Simulation summary

antifluorite Be2B [#225] by RPBE → DOS near EF (about ±0.2 eV) 0.249 states/eV per atom, Fermi-surface average of vF 9.626 10⁵ m/s
Mn3Ni6InGa2 [#164], (10-10) face, 10.8 Å thin film by r2SCAN → DOS near EF (about ±0.2 eV) 0.573 states/eV per atom, electron spin polarization in an energy window around EF -25.62 %, highest spin magnetic moment among all atomic sites 3.983 Bohr magnetons
CoPtSi4 [#166] by PBE → DOS near EF (about ±0.2 eV) 0.195 states/eV per atom
Li5TlIn [#160], (11-20) face, 9.1 Å thin film by LDA (remark: doubtful) → DOS near EF (about ±0.2 eV) 0.347 states/eV per atom
Fe3Co2Ni [#164], (11-20) face, 6.0 Å thin film by r2SCAN+rVV10 → DOS near EF (about ±0.2 eV) 0.502 states/eV per atom, electron spin polarization in an energy window around EF -53.82 %, highest spin magnetic moment among all atomic sites 3.208 Bohr magnetons
InAl3, (0001) film, about 8 Å thick, with Y for the outermost In by PBE (remark: doubtful) → DOS near EF (about ±0.2 eV) 0.710 states/eV per atom
MnS [#225], (110) face, 10.1 Å thin film by PBEsol → DOS near EF (about ±0.2 eV) 0.774 states/eV per atom, electron spin polarization in an energy window around EF -19.95 %, highest spin magnetic moment among all atomic sites 3.684 Bohr magnetons
Mg3RuC4 [#71], (100) face, 6.8 Å thin film by r2SCAN+D3(BJ) → DOS near EF (about ±0.2 eV) 0.364 states/eV per atom
Hf5TiC6 [#12], (100) face, 14.5 Å thin film by PBEsol → DOS near EF (about ±0.2 eV) 0.255 states/eV per atom
CoAl6 [#12], (001) face, 12.7 Å thin film by PBEsol → DOS near EF (about ±0.2 eV) 0.444 states/eV per atom
CoNiGeSi [#4], (100) face, 13.7 Å thin film by r2SCAN → DOS near EF (about ±0.2 eV) 0.432 states/eV per atom
orthorhombic SrRuO3, (100) face, 5.5 Å thin film by PBEsol → DOS near EF (about ±0.2 eV) 0.860 states/eV per atom
PdAu4 [#12], (001) face, 12.0 Å thin film by revPBE → DOS near EF (about ±0.2 eV) 0.354 states/eV per atom
Nb2W2Mo [#12], (100) face, 6.5 Å thin film by PBE → DOS near EF (about ±0.2 eV) 0.994 states/eV per atom
PdNiGeSi [#11], (001) face, 6.0 Å thin film by PBE → DOS near EF (about ±0.2 eV) 0.527 states/eV per atom
Mn [#225], (110) face, 16.1 Å thin film by PBEsol (remark: doubtful) → DOS near EF (about ±0.2 eV) 1.523 states/eV per atom
TiPd2Te4Se2 [#156], sheet, layer count 2 by PBE → DOS near EF (about ±0.2 eV) 0.525 states/eV per atom
MgSi [#2], (010) face, 11.5 Å thin film by RPBE → DOS near EF (about ±0.2 eV) 0.242 states/eV per atom
Ti2PdZn [#123], (110) face, 9.0 Å thin film by rev-vdW-DF2 → DOS near EF (about ±0.2 eV) 1.515 states/eV per atom
ZrS [#129] by PBE → DOS near EF (about ±0.2 eV) 0.646 states/eV per atom
Zr3Ga2 [#127] by LDA → DOS near EF (about ±0.2 eV) 1.075 states/eV per atom
Ca, (110) film, about 10 Å thick, with Ba for the outermost Ca by PW91 → DOS near EF (about ±0.2 eV) 1.603 states/eV per atom
BP, (110) film, thickness ~10 Å, Sb replacing the outermost P atoms by PBEsol → DOS near EF (about ±0.2 eV) 0.190 states/eV per atom
TiOBr [#59] by rev-vdW-DF2 → DOS near EF (about ±0.2 eV) 0.546 states/eV per atom